crystal & symmetry & case & theory & remark & result \\
\hline
gas-phase protolysis Ir(MeCp)(chd) + HCOOH → Ir(HCOO)(chd) + MeCpH & - & MeCpH: 1-methylcyclopentadiene, chd: 1,3-cyclohexadiene & transition-state theory with Eckart tunneling on r2SCAN-D4//ωB97X-D3(BJ) & the same calculation in ωB97M-V missed its lab check on rates & log10 of the rate constant in cm³ molecule⁻¹ s⁻¹ (100 °C, high-pressure limit) -29.0; log10 of the rate constant in cm³ molecule⁻¹ s⁻¹ (200 °C, high-pressure limit) -26.0; log10 of the rate constant in cm³ molecule⁻¹ s⁻¹ (300 °C, high-pressure limit) -24.1; log10 of the rate constant in cm³ molecule⁻¹ s⁻¹ (400 °C, high-pressure limit) -22.7 \\
an extra In atom in amorphous Al3O3N & - & charge +3, Fermi level at mid-gap, mean over cells' lowest sites & DD-PBE0 on r2SCAN geometries & not checked against measurements; a learned potential made the glass & solution energy (against a free In atom) -0.88 eV \\
one Zn atom filling a single Si vacancy 3.0 Å beneath the Co/Si-terminated (100) facet of CoSi & - & - & RPBE on rescaled rev-vdW-DF2 geometries & the same calculation in rev-vdW-DF2 missed its lab check on pure metals & segregation energy (from the like site 4.4 Å deep, negative if this site is favored) 0.02 eV \\
vitreous InGaZnO₄ & - & reaction Zn-O + H2O → Zn-OH + H-O of one molecule with one Zn-O bond, at one 1.89 Å bond picked as typical, with the attacked Zn bonded to 4 O, and the leaving O to 2 Ga and 1 Zn at angles of 114° and 128° to the bond, in the product & r2SCAN+rVV10 & a learned potential made the glass; other bonds change too; the attacked bond doesn't fully break & distance from the attacked Zn to the leaving O 2.12 Å; distance from the attacked Zn to the molecule's O 2.13 Å; distance from the molecule's O to the transferred H 3.53 Å; distance from the leaving O to the transferred H 1.05 Å \\
gallium(III) nitride & - & Hᵢ–V_{N}, total magnetic moment 0 μB for q = +2 and 1 μB for q = +1 & HSE06 + one-dimensional multiphonon theory & one charge is never the lowest (negative U); one vibration describes it poorly; such values missed their lab check badly, and real capture can be far faster & direct multiphonon capture cross-section at 300 K (hole capture at charge +1) 9.5e-23 cm²; direct multiphonon capture cross-section at 150 K (hole capture at charge +1) 4.4e-24 cm²; direct multiphonon capture cross-section at 450 K (hole capture at charge +1) 9.9e-22 cm²; direct multiphonon capture coefficient at 300 K (hole capture at charge +1) 9.6e-16 cm³/s; activation energy of the capture cross-section near 300 K (hole capture at charge +1) 0.14 eV \\
gaseous RhCp(NMe3) & - & name: (cyclopentadienyl)(trimethylamine)rhodium & PBE0-D3(BJ)//ωB97X-D3(BJ) & not checked against measurements; a ground state's spin is unsure; the ion is at best metastable; a dipole-bound anion wouldn't show in this basis & adiabatic electron affinity -0.04 eV \\
dissociation of CaBr₂ into CaBr and Br in the gas phase & - & - & B2GP-PLYP-D3(BJ)//ωB97X-D3(BJ) & not checked against measurements & bond dissociation energy at 0 K 4.24 eV \\
non-crystalline In–Ga–Zn oxide with [In]:[Ga]:[Zn] = 1:1:2 & - & In atom (bonded to 6 O; 3.70 Å from the defect) at interstitial H (charge -1; as H on metal; nearest metals Zn at 1.7 Å, Zn at 1.8 Å, Ga at 2.2 Å, Zn at 2.9 Å and Zn at 3.1 Å) & LAK on r2SCAN geometries & such values missed their lab check, which had only other elements; a learned potential made the glass; usually not the lowest form at this charge; includes a lasting rearrangement of the glass & quadrupole coupling C_Q of ¹¹⁵In 351 MHz \\
polar orthorhombic (Pca21) Hf0.5Zr0.5O2 with Tm on 18.8% of the cation sites and compensating vacancies on 4.69% of the O sites & - & stress-free, one quasi-random Hf13Zr13Tm6O61 cell, single domain, axis 1 the long one and 3 along the polarization as counted from fluorite & DFT-PBEsol & not checked against measurements; the polar phase is strongly distorted & elastic constant C44 66 GPa; elastic constant C55 58 GPa; elastic constant C66 83 GPa \\
HfIr₃ & Pm3̄m & crystal structure from r2SCAN & r2SCAN + Boltzmann transport with a constant mean free path & not checked against measurements & transverse orbital magnetoresistance Δρ/ρ (averaged over three axes, with field times mean free path at 100 T nm) 0.87 %; transverse orbital magnetoresistance Δρ/ρ (averaged over three axes, with field times mean free path at 1000 T nm) 29 %; longitudinal orbital magnetoresistance Δρ/ρ (averaged over three axes, with field times mean free path at 100 T nm) 0.39 %; longitudinal orbital magnetoresistance Δρ/ρ (averaged over three axes, with field times mean free path at 1000 T nm) 7.4 % \\
Si–O scission in Si(OH)₃-OH by H₂PO₄⁻(aq) & - & 3 added explicit waters, c(etchant) = 1 mol/L, along the associative path & ωB97M-V/C-PCM//B3LYP-D4 & this method missed its lab check; the change with temperature is unreliable & log10 of the Eyring rate per bond in s⁻¹ (80 °C, 1 mol/L of etchant) 3.0; log10 of the Eyring rate per bond in s⁻¹ (160 °C, 1 mol/L of etchant) 3.2 \\
pristine Co(0001) & - & reaction HfI4 → HfI3* + I*, supercell area of 0.84 nm² & r2SCAN+rVV10 & not checked against measurements & reaction energy (from the separated reactants to the adsorbed products, with the surface annealed) -4.23 eV \\
monoclinic ZrO2 & P21/c & vacancy of O next to interstitial H, charge -2, spin 1/2, on the O site with 4 Zr at a mean 2.21 Å, about C1 symmetry, nucleus: H with 2 Zr at 1.98 to 2.07 Å and 1 O at 2.27 Å, part of the defect, 3.49 Å from the atom with the most spin & DFT-HSE06 & - & isotropic ¹H hyperfine coupling a 3.89 MHz; axial ¹H hyperfine coupling b (A∥ = a + 2b) 1.79 MHz; net spin on the atom (in its Voronoi cell) 0.018 electrons; net s spin on the atom (in its PAW sphere) 0.001 electrons \\
fluorinated bixbyite In₂O₃(111) surface with 3.4 bridging F/nm² & - & etch step *InF + *O + HF(g) + H2O(g) → *InF-F + *O-H + H2O(g) (HF splitting its H-F bond over InF and O, with H2O as the proton's relay), at a site with one In that starts bonded to O at 2.15, O at 2.16, O at 2.20, O at 2.25, O at 2.27 and F at 2.28 Å, 1.78 nm² cell & r2SCAN+rVV10 & not checked against measurements; no saddle was found; other bonds change too; the barrier from the intact adsorbed state is unknown; the path is probably at a poor site & overall barrier (largest rise from any state to a later one, desorption included) 0.52 eV \\
clean TiN(100) & - & ordered monolayer of the carboxylic acid C13H26O2 (R-COOH → RCOO* + ½ H2, R = dodecyl), surface density 3.2 molecules per nm², 2 in each cell & rev-vdW-DF2 & this kind of calculation missed its lab check & monolayer thickness (from the uncoated surface's top atom to the molecules', not counting H) 11.3 Å \\
a-InZnO (In:Zn = 1:2) & - & Zn atom (bonded to 4 O and 1 H; to 5 O without the defect; 2.06 Å from the defect) at an O vacancy holding one H (charge +1; as H on metal; the missing O was bonded to 2 In and 2 Zn; nearest metals Zn at 2.0 Å, Zn at 2.1 Å, In at 2.1 Å, In at 2.4 Å and Zn at 3.4 Å) & LAK on r2SCAN geometries & such values missed their lab check; a learned potential made the glass & quadrupole coupling C_Q of ⁶⁷Zn 24.9 MHz \\
solid Ga(C9H22N3Si)(Me)2 (C9H22N3Si has SMILES [CH2-][Si](C)(C)C1N(C)CN(C)CN1C) & - & molecular solid, space group: P21/c, formula units per primitive cell: 4 & PBE0-D4//rev-vdW-DF2 & the same calculation in rev-vdW-DF2 missed its lab check on differences between like compounds & static sublimation energy (no vibrations) 100.0 kJ/mol; sublimation enthalpy at 298 K (estimated as the static energy minus 2RT) 95.1 kJ/mol; D4 dispersion part of the static sublimation energy 104.1 kJ/mol \\
alpha-quartz SiO2 & P3221 & As on Si's site next to N on O's site, charge -1, spin 1/2, about C1 symmetry, nucleus: N with 1 Si at 1.64 Å and 1 As at 1.70 Å, part of the defect, 1.7 Å from the atom with the most spin & r2SCAN on HSE06 geometries & this charge is never the stable one & quadrupole coupling eQVzz/h of ¹⁴N 2.95 MHz; net spin on the atom (in its Voronoi cell) 0.101 electrons \\
β-Ga2O3 & C2/m & vacancy of Ga, charge +2, spin 3/2, on the Ga site with 4 O at a mean 1.84 Å, about C1 symmetry, nucleus: Ga with 6 O at 1.90 to 2.11 Å, 1.98 Å from the atom with the most spin & DFT-HSE06 & a lower, rearranged state exists; the state is in doubt; the ground state is unsure; the isotropic part lacks core polarization & isotropic ⁶⁹Ga hyperfine coupling a -27.1 MHz; axial ⁶⁹Ga hyperfine coupling b (A∥ = a + 2b) -0.34 MHz \\
gaseous PhNMe2 & - & name: N,N-dimethylaniline & r2SCAN-D4//ωB97X-D3(BJ) & this method's mean absolute error is over its lab check's limit & vertical ionization energy 7.11 eV \\
cassiterite (stannic oxide) & - & V_{Sn}, charge -2, spin 1, about Ci symmetry, nucleus: Sn with 6 O at 2.02 to 2.08 Å, 2.07 Å from the atom with the most spin, mean of 2 alike & DFT-HSE06 & this charge is never the stable one; the isotropic part lacks core polarization & principal ¹¹⁹Sn hyperfine value (smallest in size) 113 MHz; principal ¹¹⁹Sn hyperfine value (middle in size) 117 MHz; principal ¹¹⁹Sn hyperfine value (largest in size) 123 MHz \\
Pca2_1 Hf₀.₅Zr₀.₅O₂ (001) slab in vacuum (6 cation layers) & - & after uptake of 2 NH₃ on each of the two surfaces of a 26 Å² cell, polar axis [001], Hf and Zr occupying alternate planes, face polarity assigned from the original cut & HSE06 on r2SCAN+rVV10 geometries & not checked against measurements; the film left that phase as it relaxed, and what it became depends on the search; sensitive to the arrangement of H & vacuum level at the polarization's positive face minus that at its negative face -1.21 eV \\
the reaction CCOH* → CCO* + H* on Ru(0001) & - & - & harmonic transition-state theory on RPBE//rev-vdW-DF2 & - & log10 of the forward rate constant in s⁻¹ (200 °C) 3.6; log10 of the forward rate constant in s⁻¹ (300 °C) 5.3; log10 of the forward rate constant in s⁻¹ (400 °C) 6.5; log10 of the backward rate constant in s⁻¹ (300 °C, per site at unit coverages) -3.1 \\
4H-silicon carbide & P6₃mc & V_{C}, 4H polytype, charge -1, spin 1/2, on the quasi-cubic site of C, about Cs symmetry, nucleus: C with 4 Si at 1.86 to 1.89 Å, 3.73 Å from the atom with the most spin, mean of 2 alike & DFT-HSE06 & - & principal ¹³C hyperfine value (smallest in size) 0.95 MHz; principal ¹³C hyperfine value (middle in size) 1.35 MHz; principal ¹³C hyperfine value (largest in size) 4.24 MHz; core-polarization part of the isotropic ¹³C hyperfine coupling -1.01 MHz \\